Computed values

- double perovskite Sr₂YSbO₆, Y_Sr: r2SCAN with HSE06 band edges number of unpaired electrons in the +1 charge state 0.00, number of unpaired electrons in the 0 charge state 1, number of unpaired electrons in the -1 charge state 0.00